First-principles data

ordered In0.5Al0.5Ge (P4/mmm, no. 123) by DFT (r2SCAN) => V/N 20.7 Å³ per atom
Cs2KLuCl6 (Fm-3m, no. 225) by DFT (PBEsol) (remark: without LO-TO splitting) => highest optical phonon frequency at Γ 290 cm^-1
Sr2ScO3Cl (P4/nmm), -3% uniaxial strain along [110] by DFT (PBEsol) => lowest zone-centre optic mode frequency (negative when imaginary) 47.30 cm^-1, ε∞ (isotropic average) 3.929, n∞ (orientational average) 1.982
Ti2Ag (I4/mmm, no. 139), -2% uniaxial strain along [100] by EAM (force field) => V/N 17.8 Å³ per atom